First-principles data

In3GaP4 [P-43m, No. 215] / DFT-LDA (remark: doubtful: it includes the strain energy of another functional's geometry) / energy of mixing from InP and GaP in the F-43m structure 16.64 meV/atom
In2Ga2N3As [P3m1] / HSE06 hybrid DFT / volume 16 Å³/atom
Al3BP3As [Pmm2, No. 25], +1.5% (001) biaxial strain / MACE-MPA-0 (machine-learned potential) / volume 19 Å³/atom
chalcopyrite cadmium tin phosphide, +6.75% shear deformation between [001] and [100] / r2SCAN meta-GGA / calculated band gap 0.5 eV; vs observed: unstrained CdSnP2 (I-42d): band gap = 1.16 eV (300 K, reflectance spectra)
Pb2Cd2S3Se [R-3m, No. 166], +1.2% shear deformation between [1-100] and [0001] / DSH+SOC / calculated band gap 0.8 eV
magnesium aluminate spinel [Fd-3m, No. 227], +1.2% strain applied along the [111] axis / DFT (PBEsol) / lowest optical phonon at the zone centre (negative if imaginary) 249.6 cm⁻¹ / mean electronic relative permittivity 3.123 / long-wavelength refractive index (mean over directions) 1.767 / birefringence (extraordinary less ordinary index) 0.007; vs observed: unstrained MgAl2O4 (Fd-3m): electronic permittivity = 2.95 (square of refractive index, labelled sodium D line), refractive index = 1.72 (mean index)
Sr2NH [P-3m1] / vdW-DF2 / lowest optical phonon at the zone centre (negative if imaginary) 104.9 cm⁻¹
YInSc2Al2N6 [Cm, No. 8], +4.5% shear deformation between [001] and [010] / DFT (PBEsol) / energy relative to the unstrained cell 11.05 meV/atom / shear stress 7.136 GPa
SnWMoS6 [Cm], +1% uniaxial strain along [010] / r2SCAN+D3(BJ) (remark: without LO-TO splitting) / top optical phonon 429 cm-1
EuNi3 [R-3m, No. 166] / DFT (PBEsol) / longitudinal speed of sound in a polycrystal 4.162 km/s / transverse speed of sound in a polycrystal 2.242 km/s / elastic Debye temperature 293.6 K
Ta4Nb2C3 [P31m] / r2SCAN meta-GGA / calculated band gap 0.0 eV
CoIr3Sb4Te4 [R3, No. 146] / SevenNet-0 (machine-learned potential) (remark: without LO-TO splitting) / top optical phonon 162 cm-1
MgAgAsO4 [Cmcm, No. 63] / DFT (PBEsol) / elastic Debye temperature 398.5 K
InAlS3 [R3c, No. 161], -4.5% strain applied along the [0001] axis / DFT (PBEsol) / calculated smallest direct gap 1.869 eV
NiCu4 [I4/m, No. 87], +2.4% (001) biaxial strain / EAM (force field) / lowest optical phonon at the zone centre (negative if imaginary) 146.2 cm⁻¹
Ga5PAsSb3 [Imm2, No. 44], pressure: 1 GPa / HISS+SOC / calculated smallest direct gap 1.023 eV
MgScNi4 [F-43m, No. 216] / vdW-DF-C09 / volume 13 Å³/atom
Ta4As3P5 [P1, No. 1] / SCAN+rVV10 / energy of mixing from TaAs2 and TaP2 in the C2/m structure 13.79 meV/atom
Ta2AlB [P63/mmc] / SCAN / volume 15 Å³/atom
γ-copper(I) iodide / r2SCAN meta-GGA / lattice constant a 6.023 Å / density 5.791 g/cm³ / mean distance to the nearest neighbour 2.608 Å / mean distance from Cu to its 4 nearest neighbours 2.608 Å; vs observed: a = 6.04 Å (cF8), density = 5.63 g/cm³ (marshite)
TaW6 [R-3m] / vdW-DF2 / energy of formation -0.1 eV/atom
NaNCO [R3m, No. 160], pressure: 10 GPa / DFT (PBEsol) / calculated smallest direct gap 4.744 eV
Mg2ZnP2 [P3m1] / HSE06 hybrid DFT / calculated band gap 1.6 eV
Co4Zn [I4/m, No. 87], pressure: 16 GPa / DFT (PBEsol) / net moment 1.1 μB/atom
FeSnF6 [R-3, No. 148] / r2SCAN meta-GGA / net moment 0.5 μB/atom
Sn3As2Se3S3 [P1] / HSE06 hybrid DFT / energy of mixing from Sn3As2S6 and Sn3As2Se6 in the P-3 structure 0.756 meV/atom
AsNO [I212121, No. 24] / PET-OMat-S (machine-learned potential) / volume 16 Å³/atom
HfSe [I41md, No. 109] / r2SCAN meta-GGA / lattice constant a 3.550 Å / lattice constant c 12.28 Å / density 11.05 g/cm³ / mean distance to the nearest neighbour 2.710 Å / mean distance from Se to its 6 nearest neighbours 2.710 Å
K2MgCdSb2 [P-4m2] / r2SCANh / calculated band gap 1.3 eV
tricalcium tungstate [C2/m, No. 12], +3% strain applied along the [100] axis / DFT (PBEsol) / lowest optical phonon at the zone centre (negative if imaginary) -28.85 cm⁻¹ / mean electronic relative permittivity 4.393 / long-wavelength refractive index (mean over directions) 2.096
AuAgIn3Sn [Pmm2, No. 25], pressure: 4.5 GPa / DFT (PBEsol) / lowest optical phonon at the zone centre (negative if imaginary) 51.82 cm⁻¹
V2Co [I4/mcm, No. 140] / HSE06 hybrid DFT / volume 12 Å³/atom